LaRh3 (P63/mmc): calculated and measured properties

Band gap
- calculated, r2SCAN: 0.00 eV
- calculated, HSE06: 0.00 eV
- lab: 0 eV (CeNi3 type, a metal, no gap)